{"formula": "orthorhombic WRu3Al2", "sg": "Cmmm, no. 65", "xc": "PET-MAD-S 1.6 (machine-learned potential)", "V/N [Å³/atom]": 13.9}
{"formula": "cubic W3Ge", "sg": "Pm-3n, no. 223", "xc": "r2SCAN meta-GGA", "V/N [Å³/atom]": 15.3}
{"formula": "tetragonal Ti2RhAu3", "sg": "P4mm, no. 99", "xc": "rMS-RPBEl", "V/N [Å³/atom]": 16.1}
{"formula": "hexagonal Ti2ON", "sg": "P-62m, no. 189", "case": "(1,1) superlattice", "xc": "SevenNet-l3i5 (machine-learned potential)", "V/N [Å³/atom]": 10.7}